Computed values

r²SCAN gives SrIrPdGe$_{2}$ (P4/nmm, No. 129) a per-atom electron population of the occupied Ir(5d) states of 8.2, a band center ε_5d − E$_{F}$ of occupied Ir states of -2.81 eV, a per-atom electron population of the occupied Pd(4d) states of 9.3, a band center ε_4d − E$_{F}$ of occupied Pd states of -3.45 eV, a per-atom electron population of the occupied Ge(4s) states of 1.5 and a band center ε_4s − E$_{F}$ of occupied Ge states of -9.02 eV.